Computed values

PBEsol run on AuCsTe (001) surface (space group Pmma), 14.5 Å thick film finished: EA = 2.39 eV
r²SCAN+D3(BJ) run on PtSn2S6 (space group C2/m), sheet, 1 ML finished: EA = 4.87 eV
HSE06+D3(BJ) run on InGeS3 (space group C2/m), sheet, 2 layers finished: EA = 4.53 eV
r²SCAN run on CdGeN2 (space group Pna21), (010) surface, 3.4 Å film finished: EA = 4.11 eV
HSE12 run on Cs2PtHgBr6 (space group I4/mmm), (100) surface, 3.9 Å film finished: EA = 3.71 eV
HSE06 run on ZnCaAsH (11-20) surface (space group R-3m), 4.1 Å thick film finished: EA = 2.31 eV
HSE06 run on PtSn2Se6 (space group R-3), sheet, 2-layer slab finished: EA = 4.57 eV
LDA run on Zn2Mg2Se3Te (010) surface (space group Cm), 4.2 Å thick film finished: EA = 3.40 eV
HISS run on AlBP2 (100) surface (space group Pmn2_1), 5.2 Å thick film finished: EA = 4.63 eV
r²SCAN run on SrSiAs2 (110) surface (space group I-42d), 12.6 Å thick film finished: EA = 3.00 eV
PBEsol run on UCs2O4 (100) surface (space group I4/mmm), 8.7 Å thick film finished: EA = 2.15 eV
r²SCAN+D3(BJ)-ATM run on LaKS2 (11-20) surface (space group R-3m), 4.2 Å thick film finished: EA = 1.50 eV